First-principles data

* wurtzite InN [P63mc], C on In's site, charge +1, C relaxed off the site, no free-carrier scattering, averaged over directions: PBEsol (partly with r²SCAN force constants) + T-matrix and Boltzmann transport (remark: the same calculation in r2SCAN missed its lab check on dopants that give free carriers; the defect's scattering is probably a little low; rough, as it's largely extrapolated to long waves; from a small supercell, whose images affect the defect strongly; the host's gap nearly or wholly closes in this functional) phononic thermal conductivity at 300 K with 1 × 10²¹ defects per cubic centimetre 7.14 W m⁻¹ K⁻¹
* MoO2Cl2 adsorbed on Si-terminated Mo3Si(110) precovered with 8.9 Si per nm², 1.35 nm² cell: RPBE//rev-vdW-DF2 (remark: the same calculation in rev-vdW-DF2 missed its lab check on clean surfaces; an adsorbed state may be short-lived; it may split as it lands) E_ads − E_ads(clean surface), positive if weaker -0.04 eV
* Bi_Ta in a-Ta₅₀Si₂₀N₃₀, avg. over sites: PBEsol on r²SCAN geometries (remark: not checked against measurements; a learned potential made the glass; some hops end in hardly any well; some hops differ from the host atom's; only 2 sites gave a value; sites were chosen for an easy hop of the host's atom) activation energy of the vacancy hop relative to that of Ta itself (difference in barriers minus vacancy binding) -2.34 eV
* bare Rh(111), ordered monolayer of the thiol C12H10S (R-SH → RS* + ½ H2, R = biphenyl-4-yl), 3.22 molecules per nm², 1 per cell: rev-vdW-DF2 (remark: this kind of calculation missed its lab check; such changes were mostly too negative) work function change upon coating -1.54 eV
* reaction Ru(PhEt)(chd)* + O* → Ru(PhEt)* + cyclo[CH(O)CH2CH2CHCHCH]* on Ru(10-11), PhEt: ethylbenzene, chd: 1,3-cyclohexadiene: rev-vdW-DF2 (remark: this method puts whole depositions too far uphill; an adsorbed state has a lower form, perhaps behind a barrier) Δ_rE for separately adsorbed species -1.96 eV
* gaseous Co(EtCp)2, name: bis(ethylcyclopentadienyl)cobalt: G0W0@ωB97X-D3(BJ)//ωB97X-D3(BJ) (remark: not checked against measurements) ionisation energy of occupied level 31, counted from the highest, degenerate levels grouped 24.5 eV, ionisation energy of occupied level 32, counted from the highest, degenerate levels grouped 26.8 eV
* baddeleyite (zirconia), substitutional Co on the Zr site, charge +2, spin 5/2, about C1 symmetry, nucleus: O with 1 Co at 2.08 Å and 3 Zr at 2.11 to 2.23 Å, 2.08 Å from the atom with the most spin: HSE06 (remark: a lower, rearranged state exists; the ground state is unsure) ¹⁷O isotropic hyperfine coupling constant -12.6 MHz, anisotropic part b of the ¹⁷O hyperfine interaction (A∥ = a_iso + 2b) -3.59 MHz, ¹⁷O quadrupole coupling constant -2.14 MHz, asymmetry parameter η 0.36, site spin magnetisation (Voronoi-cell integration) 0.102 electrons, l = 0 projected spin population in the atom's PAW sphere 0.008 electrons
* clean surface of Al₂O₃ in the amorphous phase, surface Al atom (bonded to 5 O; 2.5 Å below the adsorbate-free surface's top heavy atom) beside intact adsorbed RuCp2, coverage 0.90 × 10¹⁴ cm⁻²: r²SCAN+rVV10 (remark: one small patch, and a learned potential made the glass; a bond of the surface opens) shortest Al-O bond distance 1.77 Å, Al-O bond length (max) 2.11 Å
* amorphous ternary oxide containing indium and zinc in a mole ratio of 1 to 5, metal with a share of the trapped electrons at an O vacancy (charge 0): HSE06 ΔSCF on r²SCAN geometries (remark: not checked against measurements; a learned potential made the glass; some sites may ionize in a larger cell; some sites include a lasting rearrangement of the glass) Zn 2p core-level shift (CLS) averaged over 29 Zn sites and referenced to the mean Zn binding energy in the defect-free film 0.02 eV, Zn 2p XPS binding-energy shift from the element's average in the defect-free film (lowest of 29 sites occupied by Zn) -0.65 eV, Zn 2p binding energy minus its mean over Zn atoms in the defect-free film, highest of 29 sites where the atom in question is Zn 0.73 eV, 1σ scatter in ΔE_B(Zn 2p) over 29 sites where the atom is Zn 0.34 eV, avg. ΔBE(Zn 2p) (4 sites bonded to 2 O, vs. mean Zn BE of the defect-free film) 0.55 eV, avg. ΔBE(Zn 2p) (25 sites bonded to 3 O, vs. mean Zn BE of the defect-free film) -0.06 eV
* gas-phase ligand exchange Ir(acac)(cod) + SiH(CH3)3 → IrH(cod) + Si(CH3)3(OC(CH3)(CHC(CH3)(O))), acac: acetylacetonate, cod: 1,5-cyclooctadiene: ωB97X-D3(BJ) ΔS_TS (298 K, 1 bar, singlet, step 2 of 2, vs. separated reactants) -194.1 J/(mol K), ΔZPE‡ relative to separated reactants (singlet path, step 2 of 2) 5.0 kJ/mol
* hydroxylated (001) face of anatase-phase TiO₂ bearing 4.7 terminal OH groups per square nanometer, C atom (in C3H6O; bonded to O and 2 C, and to O of the surface) of reacted acetone (turned into C3H7O2 (with OH from the slab, on Ti)), coverage 0.78 × 10¹⁴ cm⁻²: HSE06 ΔSCF on r²SCAN+rVV10 geometries (remark: the real surface's full reconstruction is left out; other products may be lower) E_B(C 1s) (adsorbate-free surface E_vac = 0, calibrated to one experimental line) 293.61 eV
* Os [P63/mmc], in tension along [10-10], other stresses relaxed: r2SCAN separation of the neighboring osmium atoms pulled apart most under tensile loading to 12.5% strain 2.988 Å
* amorphous multicomponent oxide with In, Ga and Zn cations in a mole ratio of 4:1:1, O atom (bonded to 1 In, 1 Ga and 1 Zn; 2.71 Å from the defect) at an O vacancy holding one H (charge -1; as H on metal; the missing O was bonded to 2 In, 1 Ga and 1 Zn; nearest metals In at 1.7 Å, Ga at 1.8 Å, Zn at 2.3 Å, In at 2.5 Å and Zn at 3.8 Å): r2SCAN (remark: such values missed their lab check; a learned potential made the glass; metals trap two of the electrons, and in HSE06 such forms are almost never as stable as charge +1) nuclear quadrupole coupling constant C_Q of ¹⁷O 3.50 MHz, electric field gradient asymmetry parameter 0.48
* titanium interstitial in amorphous HfAl₂O₅, average of the lowest-energy sites of the cells: HSE06 on r²SCAN geometries (remark: not checked against measurements; a learned potential made the glass; an electronic state is unsure) transition level (3+/0) above E_v 4.59 eV
* gaseous Al(GeH3)Cl2, name: dichloro(germyl)aluminium: G0W0@ωB97X-D3(BJ)//ωB97X-D3(BJ) ionisation energy of occupied level 1, counted from the highest, degenerate levels grouped 10.6 eV
* SiMe3(NHSiMe3) adsorbed on GaN(0001), with NH2 on three in four of the top Ga atoms and NH3 on the rest, coverage 0.95 per nm², intact: r²SCAN+rVV10 (remark: not checked against measurements; the slab has an unscreened polarization field) adsorption energy (negative if bound) -0.60 eV